According to RPBE on rescaled r2SCAN geometries, an unsupported (010) film with a thickness of 1.84 nm, made of nickel monosilicide [Pnma] (11 ML, T = 300 K, I ∥ [001]) (remark: not checked against measurements) has a G_ball/W of 10.1 G₀/nm, a ballistic conductance per unit cross-sectional area of 0.421 ×10¹⁵ S/m², a (G_bal/A)/(G_bal/A)_bulk of 0.859 and a ratio of electrical conductivity to that of the bulk for a common constant relaxation time of 0.535.
At the r2SCAN with HSE06 band edges level, Cl on O's site in rutile GeO2 [P42/mnm] (in the growth that favours it most, with chemical potentials relative to the elements of -1.37 eV for Cl and -2.73 eV for O) (remark: not converged with the cell's size; not checked against measurements) shows an energy of formation for net charge +1 with the electron chemical potential at the VBM of 0.96 eV and a formation energy ΔE_f with the Fermi level at the center of the bandgap of 2.84 eV.